First-principles data

1. SiO<sub>2</sub>-on-Si<sub>3</sub>N<sub>4</sub> structure, Si atom (bonded to 4 N at 1.70 to 1.75 Å; 2.8 Å from the defect's centre; 6.2 Å into the amorphous Si3N4 from the other interface) at interstitial Si (charge +2; 6.8 Å into the amorphous Si3N4 from the interface) in a stack: PBEsol ΔSCF on HSE06 geometries (remark: atoms' shifts narrowly missed their lab check; one small model of the interface; includes a wider rearrangement of the stack; a bond of the stack has broken; the frozen core made Si's shifts 12% too large in test molecules) final-state (screening) part of the Si 2p shift (relative to the mean line inside the amorphous Si3N4 without the defect) 0.01 eV